rev-vdW-DF2 gives the reaction Ru(tmm)(CO)3* → Ru(CO)3* + tmm* on Ru(0001) precovered with 1.9 tmm per nm² (1.59 nm² cell, tmm: trimethylenemethane) (remark: this method missed its lab check on clean surfaces' barriers; DFT didn't follow the whole path; the clean surface's value is doubtful; it binds differently on the clean surface) a transition-state energy relative to that on the clean surface, both referenced to the gas phase of 0.97 eV. r2SCAN+rVV10//rev-vdW-DF2 predicts that the reaction SiH4* → SiH3* + H* on Mo(110) precovered with 4.5 N(CH3)2 per nm² (1.12 nm² cell) (remark: the same calculation in rev-vdW-DF2 missed its lab check on clean surfaces' barriers; the layer rearranges into a higher form than its reference, and a lower one may exist; the clean surface's value is doubtful) has a transition-state energy relative to that on the clean surface, both referenced to the gas phase of 1.64 eV.